compound & space group & case & theory & remark & result \\
\hline
Rh5Pb & R32 & - & MACE-MPA-0 (machine-learned potential) & - & elastic constant C44 51.44 GPa; Poisson's ratio (Hill average) 0.352; longitudinal speed of sound in a polycrystal 4.667 km/s; transverse speed of sound in a polycrystal 2.229 km/s; elastic Debye temperature 300.4 K \\
tetragonal CoPt$_2$Mo & P4/mmm & - & DFT-PBEsol & doubtful: differences from other cells or methods may come from unequal k-meshes, smearings or other settings & elastic constant C44 174.2 GPa \\
tetragonal Cu$_3$NiZr$_4$ & P4/mmm & - & PET-OMat-S (machine-learned potential) & - & elastic constant C44 32.69 GPa; Poisson's ratio (Hill average) 0.411; longitudinal speed of sound in a polycrystal 4.475 km/s; transverse speed of sound in a polycrystal 1.743 km/s; elastic Debye temperature 228.1 K \\
rhombohedral VMgCl$_6$ & R$\bar{3}$ & - & MACE-MPA-0 (machine-learned potential) & - & elastic constant C44 19.57 GPa; Poisson's ratio (Hill average) 0.121; longitudinal speed of sound in a polycrystal 3.848 km/s; transverse speed of sound in a polycrystal 2.527 km/s; elastic Debye temperature 289.5 K \\
trigonal Hg$_4$SSe$_3$ & P3m1 & - & PET-OMAD-S (machine-learned potential) & - & elastic constant C44 11.63 GPa; Poisson's ratio (Hill average) 0.382; longitudinal speed of sound in a polycrystal 2.938 km/s; transverse speed of sound in a polycrystal 1.286 km/s; elastic Debye temperature 142.5 K \\
K2InTlI6 & R3 & - & PET-OMat-S (machine-learned potential) & - & elastic constant C44 5.20 GPa; Poisson's ratio (Hill average) 0.334; longitudinal speed of sound in a polycrystal 1.988 km/s; transverse speed of sound in a polycrystal 0.994 km/s; elastic Debye temperature 91.72 K \\
tetragonal In$_4$P$_2$AsSb & I$\bar{4}$ & - & GFN1-xTB (tight binding) & - & elastic constant C44 17.44 GPa; Poisson's ratio (Hill average) 0.384; Vickers hardness (empirical estimate) 2.250 GPa; longitudinal speed of sound in a polycrystal 3.892 km/s; transverse speed of sound in a polycrystal 1.690 km/s; elastic Debye temperature 185.9 K \\
tetragonal CuPtLa$_2$C & P4/mmm & - & SevenNet-0 (machine-learned potential) & - & elastic constant C44 2.75 GPa; Poisson's ratio (Hill average) 0.400; longitudinal speed of sound in a polycrystal 3.292 km/s; transverse speed of sound in a polycrystal 1.343 km/s; elastic Debye temperature 159.9 K \\
tetragonal Pt$_2$MnTi & I4/mmm & - & SevenNet-l3i5 (machine-learned potential) & - & elastic constant C44 74.25 GPa; Poisson's ratio (Hill average) 0.361; longitudinal speed of sound in a polycrystal 4.262 km/s; transverse speed of sound in a polycrystal 1.988 km/s; elastic Debye temperature 268.9 K \\
trigonal Al$_3$As$_2$Sb & P3m1 & - & PET-OMAD-S (machine-learned potential) & - & elastic constant C44 29.62 GPa; Poisson's ratio (Hill average) 0.271; Vickers hardness (empirical estimate) 4.933 GPa; longitudinal speed of sound in a polycrystal 5.152 km/s; transverse speed of sound in a polycrystal 2.886 km/s; elastic Debye temperature 327.6 K \\
rhombohedral Al$_2$GaB$_2$N$_5$ & R3m & - & PET-MAD-S 1.6 (machine-learned potential) & - & elastic constant C44 122.7 GPa; Poisson's ratio (Hill average) 0.277; Vickers hardness (empirical estimate) 19.26 GPa; longitudinal speed of sound in a polycrystal 10.07 km/s; transverse speed of sound in a polycrystal 5.596 km/s; elastic Debye temperature 899.4 K \\
RbKPtF6 & P312 & - & SevenNet-0 (machine-learned potential) & - & elastic constant C44 6.41 GPa; Poisson's ratio (Hill average) 0.345; longitudinal speed of sound in a polycrystal 2.479 km/s; transverse speed of sound in a polycrystal 1.207 km/s; elastic Debye temperature 145.5 K \\
HfAg2Zn & Fm-3m & - & rVV10 & - & elastic constant C44 54.09 GPa; Poisson's ratio (Hill average) 0.415 \\
hexagonal Na$_2$K$_4$AsSb & P$\bar{6}$m2 & - & GAM & - & elastic constant C44 7.06 GPa; Poisson's ratio (Hill average) 0.257; longitudinal speed of sound in a polycrystal 3.255 km/s; transverse speed of sound in a polycrystal 1.861 km/s; elastic Debye temperature 183.3 K \\
rhombohedral GaIn$_3$S$_4$ & R3m & - & MACE-MPA-0+D3(BJ) (machine-learned potential) & - & elastic constant C44 7.33 GPa; Poisson's ratio (Hill average) 0.208 \\
tetragonal PbHgCu$_2$S$_4$ & I$\bar{4}$2m & - & PET-OMAD-S (machine-learned potential) & - & elastic constant C44 27.33 GPa; Poisson's ratio (Hill average) 0.362; longitudinal speed of sound in a polycrystal 3.783 km/s; transverse speed of sound in a polycrystal 1.760 km/s; elastic Debye temperature 211.9 K \\
tetragonal TaNaCs$_2$Se$_4$ & I$\bar{4}$2m & - & MACE-MPA-0+D3(BJ) (machine-learned potential) & - & elastic constant C44 6.93 GPa; Poisson's ratio (Hill average) 0.311 \\
AgCuZnSiSe4 & I-4 & - & PET-OMat-S (machine-learned potential) & - & elastic constant C44 29.56 GPa; Poisson's ratio (Hill average) 0.330; longitudinal speed of sound in a polycrystal 4.066 km/s; transverse speed of sound in a polycrystal 2.049 km/s; elastic Debye temperature 239.3 K \\
Ta2NbRu2Cu & P4mm & - & PET-OMat-S (machine-learned potential) & doubtful: it relaxed to a cell whose proportions differ from the given one's by over 8% & elastic constant C44 82.39 GPa; Poisson's ratio (Hill average) 0.381; longitudinal speed of sound in a polycrystal 4.773 km/s; transverse speed of sound in a polycrystal 2.090 km/s; elastic Debye temperature 280.4 K \\
tetragonal PbIn$_2$CdAs$_4$ & I$\bar{4}$2m & - & PET-OMAD-S (machine-learned potential) & - & elastic constant C44 31.46 GPa; Poisson's ratio (Hill average) 0.298; longitudinal speed of sound in a polycrystal 3.634 km/s; transverse speed of sound in a polycrystal 1.950 km/s; elastic Debye temperature 211.3 K \\
trigonal ZnCdMg$_2$Se$_4$ & P3m1 & - & PET-OMat-S (machine-learned potential) & - & elastic constant C44 15.04 GPa; Poisson's ratio (Hill average) 0.335; longitudinal speed of sound in a polycrystal 4.078 km/s; transverse speed of sound in a polycrystal 2.034 km/s; elastic Debye temperature 226.8 K \\
cubic CuBeP & F$\bar{4}$3m & - & DFT-PBEsol & - & elastic constant C44 54.17 GPa; Poisson's ratio (Hill average) 0.332; longitudinal speed of sound in a polycrystal 6.446 km/s; transverse speed of sound in a polycrystal 3.236 km/s; elastic Debye temperature 466.9 K \\
rhombohedral Co$_2$LiNaO$_4$ & R$\bar{3}$m & 1/1 SL & PET-MAD-S 1.6+D3(BJ) (machine-learned potential) & - & elastic constant C44 71.40 GPa; Poisson's ratio (Hill average) 0.240; longitudinal speed of sound in a polycrystal 7.388 km/s; transverse speed of sound in a polycrystal 4.318 km/s; elastic Debye temperature 698.4 K \\
tetragonal SnPd$_5$Ge & P4/mmm & - & MACE-MPA-0 (machine-learned potential) & - & elastic constant C44 57.61 GPa; Poisson's ratio (Hill average) 0.341; longitudinal speed of sound in a polycrystal 4.379 km/s; transverse speed of sound in a polycrystal 2.151 km/s; elastic Debye temperature 281.8 K \\